First-principles data

crystal & space group & method & result \\
\hline
PdNF & P-1 & HSE06 & density of states within about 0.4 eV of the Fermi level 0.133 states/eV per atom \\
ZrTaAlC & P63mc & HSE12s & density of states within about 0.4 eV of the Fermi level 0.271 states/eV per atom; shear modulus (Hill average) 126.9 GPa; Young's modulus (Hill average) 306.0 GPa; elastic constant C11 347.4 GPa; elastic constant C12 84.38 GPa; elastic constant C13 102.8 GPa \\